DFT results

| crystal | case | theory | remark | energy relative to the start at s = 0.25 Å [meV per 10-atom cell] | energy relative to the start at s = 0.5 Å [meV per 10-atom cell] | energy relative to the start at s = 0.76 Å [meV per 10-atom cell] | energy relative to the start at s = 1.01 Å [meV per 10-atom cell] | energy relative to the start at s = 1.27 Å [meV per 10-atom cell] |
|---|---|---|---|---|---|---|---|---|
| single-layer CuAlP₂Se₆ with the CuInP₂S₆ structure | uniform polarization reversal at fixed lattice, starting with the dipole pointing up, s is the path length over all atoms | r²SCAN+rVV10 | not checked against measurements | 9.5 | 27.8 | 45.7 | 55.4 | 55.9 |